α-quartz SiO₂(0001) slab at a geminal hydroxyl coverage of 9.7 OH/nm², etch step (*O)2SiCl2 + HF(g) → (*O)SiCl2F + *OH (HF breaking the Si-O back bond), A_cell = 1.44 nm² | HSE06-D3(BJ)//r²SCAN+rVV10 with a ωB97M-V cluster correction (remark: r2SCAN+rVV10 missed its lab check on barriers) | activation energy Ea with respect to the adsorbed reactant state 1.64 eV | transition-state energy relative to the separated reactants 1.20 eV | reverse activation energy 1.09 eV